Computed values

When interstitial H in Ag3NbSe2S2 [Cmm2] is calculated with HSE06, the (1+/0) charge transition level above the VBM is 1.01 eV, the (1+/0) charge transition level below the CBM is 1.27 eV, the (0/1-) charge transition level above the VBM is 1.61 eV and the (0/1-) charge transition level below the CBM is 0.67 eV.
When a substitutional Li impurity at the Mg site in monoclinic Mg$_{3}$ZnO$_{4}$ [Cm, #8] (at (0.25, 0, 0.92), Wyckoff 2a) is calculated with r2SCAN with HSE06 band edges (remark: further charges may be stable), the (0/1-) charge transition level above the VBM is 1.52 eV and the (0/1-) charge transition level below the CBM is 2.80 eV.
When the (10-1) face of monoclinic C5H6O6U [P21/c] (outermost layer a half layer of O, subsurface H (out of HCO2), O (out of UH2C3O2), a half layer of H, UH2C3O (out of UH2C3O2), CO, CO2 (out of HCO2), H, a half layer of O and H, from the bulk band edges) is calculated with HSE06, the CBM depth below vacuum is 4.02 eV.
When a neutral Si vacancy in NiSi2 [Fm-3m] (Si-rich) is calculated with r2SCAN, the unrelaxed formation energy E$_{f}$ is 0.65 eV and the change in net magnetic moment is 0.0 Bohr magnetons.
When a (10$\bar{1}$)-oriented double perovskite Sr$_{2}$MnMoO$_{6}$ surface [P2$_{1}$/c, #14] (O-terminated, with O and O beneath, from the bulk band edges) is calculated with r2SCAN+U, the CBM depth below vacuum is 3.80 eV.
We ran r2SCAN on a (100)-oriented cubic MoAl$_{12}$ surface [Im$\bar{3}$, #204] (terminated by 4 Al, with MoAl$_{4}$ beneath) and found that its surface energy is 1.26 J m-2.
When rhombohedral TaHSe$_{2}$ [R3m, #160] is calculated with r2SCAN+rVV10, the formation energy from the elements is -0.86 eV per atom.
We ran r2SCAN on wurtzite-derived ZnSiN$_{2}$ and found that its formation energy from the elements is -0.97 eV per atom.